First-principles data

Formula, Case, Theory, Remark, Electrostatic potential step at s = 0.33 Å (vacuum above minus below) [V], Electrostatic potential step at s = 0.66 Å (vacuum above minus below) [V], Electrostatic potential step at s = 1 Å (vacuum above minus below) [V], Electrostatic potential step at s = 1.34 Å (vacuum above minus below) [V], Electrostatic potential step at s = 1.67 Å (vacuum above minus below) [V], Electrostatic potential step at s = 2.02 Å (vacuum above minus below) [V]
"α-In2Se3-type Al2S2Se QL, atomic order S-Al-S-Al-Se (bottom first)", "polar phase with the 4-coordinated metal on the bottom, coherent switching at fixed cell from the state with the 4-fold metal below and 6-fold above, s: path length over all atoms", r2SCAN+rVV10, not checked against measurements, -2.14, -2.00, -1.78, -1.48, -1.10, -0.56